Simulation summary

formula	space group	case	theory	remark	result
wurtzite AlN	P63mc	Y on Al's site next to interstitial N, charge 0, spin 1/2, about Cs symmetry, nucleus: Al with 5 N at 1.88 to 1.91 Å, 1.9 Å from the atom with the most spin	PBEsol on HSE06 geometries	-	²⁷Al C_Q 7.26 MHz; Voronoi spin population of the atom -0.002 electrons
α-Al2O3	R-3c	Ga on Al's site next to Zr on Al's site, charge 0, spin 1/2, about C1 symmetry, nucleus: Al with 6 O at 1.84 to 2.01 Å, 3.5 Å from the atom with the most spin	DFT-HSE06	this charge is never the stable one	²⁷Al C_Q -6.05 MHz; asymmetry of the EFG tensor 0.34; Voronoi spin population of the atom 0.005 electrons; site-projected net spin of s character (PAW sphere) 0.003 electrons; p-projected spin magnetization within the atom's PAW sphere 0.002 electrons; d contribution to the site's PAW-sphere spin magnetisation 0.001 electrons